Calculated properties

crystal	symmetry	system	functional	remark	result	measured
ZrSe2	P63mc	-	rVV10	-	computed VBM–CBM gap 0.38 eV	ZrSe2 (phase not stated): band gap 1.2 eV (single crystal, 298 K, indirect, E perpendicular to c, optical transmission)
MoZr5N5	C2/m	on the lattice of HfZr5N5	DFT-r2SCAN	-	density of states within about 0.4 eV of the Fermi energy 0.504 states/eV per atom	-
Au2CdGeS4	Pmn21	-	DFT-r2SCAN	-	atomic volume 23.4 Å3/atom	-
Nb6AlPb	Pm-3, no. 200	-	PET-MAD-S 1.6 (machine-learned potential)	without LO-TO splitting	highest optical phonon frequency at Γ 280 1/cm	-
Zr2Si (dizirconium silicide)	P4/nmm, no. 129	-	DFT (LDA)	doubtful: it includes the strain energy of another functional's geometry	heat of formation -0.72 eV/atom	Zr2Si (tetragonal, I4/mcm): formation enthalpy -208.5 kJ/mol
Ga6NP5	P3m1, no. 156	biaxially strained by +0.5% in the (0001) plane	DFT-PBEsol	-	strain energy E_s 0.403 meV atom⁻¹; mean in-plane stress σ_∥ (positive = tensile) 0.987 GPa	-
Ti3MoCu3	R3m, no. 160	at a pressure of 1.5 GPa	SOGGA	-	density of states within about 0.2 eV of the Fermi energy 0.946 states/eV per atom	-
HfZrTi2Si8	Pm, no. 6	biaxially strained by -1.6% in the (100) plane	SevenNet-l3i5 (machine-learned potential)	-	atomic volume 15.3 Å3/atom	-
Hf4MoS8Te2	P3m1, no. 156	-	rVV10	-	atomic volume 23.4 Å3/atom	-
Ti3Co3NiPtAl2	Cm	-2.4% uniaxial strain along [010]	DFT-r2SCAN	-	atomic volume 13.2 Å3/atom	-
B19 TiPt	Pmma	-	OFR2	-	density of states within about 0.2 eV of the Fermi energy 0.945 states/eV per atom; ⟨v_F⟩ 3.388 10⁵ m/s	-
LaPtGaN	P4/nmm, no. 129	+2.4% axial strain in the [100] direction	DFT-HSE06	-	density of states within about 0.2 eV of the Fermi energy 0.245 states/eV per atom	-
MnSbS2Br	C2/m	-	DFT-r2SCAN	-	computed VBM–CBM gap 1.21 eV	-
TiSeTe	P3m1, no. 156	-	DFT (LDA)	doubtful: it includes the strain energy of another functional's geometry	heat of formation -0.93 eV/atom	-
VMnFeAl	F-43m, no. 216	-	DFT-PBEsol	-	C12 151.6 GPa; C44 139.3 GPa; highest spin magnetic moment among all atomic sites 0.804 Bohr magnetons; ν (Hill average) 0.263; v_L (polycrystal) 7.608 km s⁻¹; aggregate shear-wave velocity V_S 4.316 km s⁻¹	-
CsFe2Sb2	I4/mmm, no. 139	-	PET-OMat-S (machine-learned potential)	doubtful: it relaxed to a cell whose proportions differ from the given one's by over 8%	heat of formation -0.03 eV/atom	-
Sc2S2Te	Immm, no. 71	biaxially strained by +1.5% in the (001) plane	DFT-PBEsol	-	m_e* 0.50 m_e	-
NiZn3	I4/mmm, no. 139	cell parameters taken from NiAu3	revTPSS	-	net spin moment 0.00 μB per atom	-
CuInNiSn2	P3m1, no. 156	cell parameters taken from CuAuNiSn2	DFT-r2SCAN	-	density of states within about 0.2 eV of the Fermi energy 0.351 states/eV per atom	-
TaNb2Co8Al	R3m, no. 160	-0.5% axial strain in the [0001] direction	DFT-PBEsol	-	average lateral strain 0.137 %	-
VGaF3	Pm-3m, no. 221	-	r²SCAN0	-	highest spin magnetic moment among all atomic sites 2.436 Bohr magnetons	-
CaFeOTe	P21/m, no. 11	-	PBEsol+SOC	-	net spin moment 0.00 μB per atom	-
Cu3PTe4	I-42m, no. 121	-	DFT-HSE06	doubtful: it includes the strain energy of another functional's geometry	heat of formation -0.10 eV/atom	-
Ba2CaB2Se6	C2/m, no. 12	-	N12	-	hole eff. mass (directional harmonic avg.) 0.571 m_e	-